Computed values

Mg<sub>4</sub>ZnO<sub>5</sub> (space group I4/mmm)
functional: MACE-MPA-0+D3(BJ) (machine-learned potential)
VRH shear modulus G: 109.8 GPa
Hill Young's modulus E<sub>H</sub>: 269.0 GPa
elastic stiffness c11: 319.2 GPa
elastic stiffness c12: 69.55 GPa
elastic stiffness c13: 101.3 GPa
elastic stiffness c33: 282.4 GPa

K4Zn3CdO6 (space group P1)
functional: MACE-MPA-0 (machine-learned potential)
VRH shear modulus G: 24.27 GPa
Hill Young's modulus E<sub>H</sub>: 63.92 GPa
highest Γ-point phonon frequency of the simulation cell: 541.7 cm⁻¹
formation energy referenced to the P21/c phases of K<sub>2</sub>Cd<sub>2</sub>O<sub>3</sub> and K<sub>2</sub>Zn<sub>2</sub>O<sub>3</sub>: 2.579 meV/atom
ν<sub>VRH</sub>: 0.317
longitudinal sound velocity v<sub>l</sub> (polycrystalline): 4.752 km s⁻¹

Sc<sub>2</sub>AlInN<sub>4</sub> (space group P2/m)
functional: MACE-MPA-0 (machine-learned potential)
VRH shear modulus G: 117.9 GPa
Hill Young's modulus E<sub>H</sub>: 296.0 GPa
highest Γ-point phonon frequency of the simulation cell: 617.6 cm⁻¹
formation energy referenced to the R-3m phases of Sc<sub>3</sub>InN<sub>4</sub> and Al<sub>3</sub>InN<sub>4</sub>: 54.70 meV/atom

zinc-blende SnSi
functional: WC
VRH shear modulus G: 37.16 GPa
Hill Young's modulus E<sub>H</sub>: 92.13 GPa
enthalpy of mixing ΔH<sub>mix</sub> with respect to pure Fd-3m silicon and Fd-3m tin: 143.3 meV/atom
ν<sub>VRH</sub>: 0.240
longitudinal sound velocity v<sub>l</sub> (polycrystalline): 4.935 km s⁻¹
polycrystalline shear wave velocity: 2.888 km s⁻¹